Calculations on p-type carriers in In1 O6 Te1 Y1 (#163) with r2SCAN + spin-orbit coupling (remark: The holes are so heavy that they may hop rather than move in bands, which the calculation assumes) yield a thermopower at 600 K for a doping level of 1e+18 cm⁻³ of 871 μV K⁻¹, a thermopower at 600 K for a doping level of 1e+19 cm⁻³ of 673 μV K⁻¹, a thermopower at 600 K for a doping level of 1e+20 cm⁻³ of 475 μV K⁻¹ and a thermopower at 600 K for a doping level of 1e+21 cm⁻³ of 277 μV K⁻¹.
Calculations on p-type carriers in Ca3 La1 O6 Rh1 (#167) with HSE06 + spin-orbit coupling yield a thermopower at 600 K for a doping level of 1e+18 cm⁻³ of 772 μV K⁻¹, a thermopower at 600 K for a doping level of 1e+19 cm⁻³ of 573 μV K⁻¹, a thermopower at 600 K for a doping level of 1e+20 cm⁻³ of 375 μV K⁻¹ and a thermopower at 600 K for a doping level of 1e+21 cm⁻³ of 177 μV K⁻¹.